LAK gives the (11$\bar{2}$0) surface plane of Hg$_{4}$ZnSe$_{5}$ (mercury zinc selenide) (R3m) (6.4-Å-thick slab) an E$_{vac}$ − E$_{CBM}$ of 4.37 eV.